Computed values

| compound | method | remark | maximum possible log10 k∞ at 200 °C, k∞ in s⁻¹ | maximum possible log10 k∞ at 300 °C, k∞ in s⁻¹ | maximum possible log10 k∞ at 400 °C, k∞ in s⁻¹ |
|---|---|---|---|---|---|
| gas-phase reaction La(OiPr)3 → La(OiPr)2 + OiPr | a collision-limit estimate on CCSD(T)//PBE0-D3(BJ) | not checked against measurements | -31.1 | -22.2 | -16.0 |